compound	symmetry	system	expt.	functional	remark	result
CaLaMn4As4	P4/mmm	-	-	HSE06	-	near-Fermi-level density of states (DOS, window half-width ≈ 0.2 eV) 0.249 states/eV per atom; spin polarization near the Fermi level -0.05 %; elastic stiffness coefficient c11 113.0 GPa; elastic stiffness coefficient c12 34.38 GPa; elastic stiffness coefficient c13 27.54 GPa; elastic stiffness coefficient c33 85.37 GPa
InGaAs2	R-3m	-	-	OFR2	-	near-Fermi-level density of states (DOS, window half-width ≈ 0.4 eV) 0.548 states/eV per atom
Lu2AsTe	P63/mmc	on the lattice of Sc2AsTe	-	MACE-MPA-0 (machine-learned potential)	-	shear modulus (VRH average) 55.95 GPa; Young's modulus E in the Hill approximation 144.1 GPa; elastic stiffness coefficient c11 167.3 GPa; elastic stiffness coefficient c12 69.42 GPa; elastic stiffness coefficient c13 95.00 GPa; elastic stiffness coefficient c33 166.0 GPa
Al₆NP₄As	P3m1, trigonal	-	-	PBEsol	-	atomic volume 19.1 Å^3/atom
Pb₅S₂SeTe₂	I4mm, tetragonal	(110) in-plane biaxial strain of +1.6%	-	PBEsol	-	E(ε) − E(0) 4.515 meV atom⁻¹; average in-plane normal stress (+ tensile, − compressive) 1.486 GPa
RuCsRb₂F₆	Fm3̄m, cubic	-	-	PBEsol	-	atomic volume 20.7 Å^3/atom
Pt₅YAs	P4/mmm, tetragonal	-	-	HSE06	-	calculated energy band gap 0.00 eV
Al₆Ru₂Ta	Fmmm, orthorhombic	-	-	PBEsol	-	formation enthalpy -0.35 eV atom⁻¹
Li2MoS4	Fd-3m	-	-	PET-OMAD-S (machine-learned potential)	-	shear modulus (VRH average) 17.92 GPa; Young's modulus E in the Hill approximation 46.90 GPa; elastic stiffness coefficient c11 70.94 GPa; elastic stiffness coefficient c12 25.68 GPa; elastic stiffness coefficient c44 15.33 GPa; Voigt-Reuss-Hill Poisson ratio ν_VRH 0.308
ZnPb₂F₆	I4/mmm, tetragonal	-	-	HSE06	-	calculated energy band gap 5.36 eV
FeLa₂LiO₆	R3̄, rhombohedral	-	-	PBEsol+SOC	not the ground state	total magnetic moment per atom 0.30 μB per atom
FeHfCa₂O₆	Fm3̄m, cubic	-	-	LDA	-	near-Fermi-level density of states (DOS, window half-width ≈ 0.2 eV) 0.333 states/eV per atom; spin polarization near the Fermi level -100 %; largest atomic spin magnetic moment 1.623 Bohr magnetons
MoZr₂Ca	P4/mmm, tetragonal	-	-	PET-OMat-S (machine-learned potential)	-	B0 56 GPa
ScSbSe₃	Cc, monoclinic	-	-	PBEsol	-	mean bond length between the Sc site and its 6 nearest neighbours 2.732 Å
Sn₂PbCaTe₄	Imma, orthorhombic	Imma chemical order, 62% hetero-pairs	-	PET-OMAD-S (machine-learned potential)	-	formation enthalpy -0.62 eV atom⁻¹
C₆H₅ClN₂	P1̄, triclinic	-	-	LDA	doubtful	directionally averaged hole effective mass (harmonic mean) 3.146 m_e
Zn₄Pd₃Mn	P4/mmm, tetragonal	(001) in-plane biaxial strain of -1%	-	r2SCAN	-	total magnetic moment per atom 0.40 μB per atom
CdPb₂Br₆	P3̄1m, trigonal	-	-	HSE06	-	calculated energy band gap 3.68 eV
C₉H₇N₅	P1̄, triclinic	-	-	HSE06+D3	-	calculated lowest direct bandgap 4.804 eV
Zn₃Pb₃S₂Se₄	Cm, monoclinic	-	-	PBEsol	-	atomic volume 27.8 Å^3/atom
Ti₂MgO₄	Fd3̄m, cubic	[111] axis strained uniaxially by -1.2%	unstrained Ti2MgO4 (spinel, Fd-3m): a = 8.474 Å (powder), density 4.05 g/cm³ (pycnometry)	r2SCAN	-	lattice parameter a 8.451 Å; ρ_calc 4.051 g/cm³; average nearest-neighbour interatomic distance 1.975 Å; shortest Ti nearest-neighbour distance 2.047 Å; d_max from Ti to its first coordination shell 2.049 Å; mean ε_trans 0.405 %
SnS₂	-	free-standing 2D crystal, biaxial strain ε∥ = -2.4%	-	r2SCAN	without LO-TO splitting	maximum zone-center phonon frequency (no LO-TO splitting) 379 cm⁻¹
Y₂Li₂SiS₆	Cc, monoclinic	-	-	PBEsol	-	lowest zone-center optical phonon frequency (negative if imaginary) 48.36 cm⁻¹
OsRu₃Te₄Se₄	C2/m, monoclinic	-	-	HSE12s	-	calculated lowest direct bandgap 0.862 eV